DFT results

We ran r²SCAN, averaged at 300 K on LaInOI2 (space group P4/nmm) and found that its direction-averaged hole mass is 0.97 m_0. We ran a calculation of effective masses (r²SCAN on HSE06's structure, without spin-orbit coupling) on rhombohedral zinc scandium gallium oxide (ZnScGaO4) (space group No. 160) and found that its direction-averaged hole mass is 2.49 m_0, its electron effective mass for density of states calculations is 0.37 m_0, its lightest principal electron mass is 0.36 m_0, its m*e along the heaviest axis is 0.40 m_0, its splitting between the lowest and next conduction bands at the conduction band minimum is 2.07 eV and its hole density-of-states effective mass is 6.32 m_0. When tetragonal barium zinc thorium oxide (BaZn2ThO5) (space group No. 123) is calculated with r²SCAN, averaged at 300 K, the direction-averaged hole mass is 1.13 m_0. We ran r²SCAN+rVV10, averaged at 300 K on rhombohedral antimony triiodide (space group No. 148) and found that its direction-averaged hole mass is 2.16 m_0.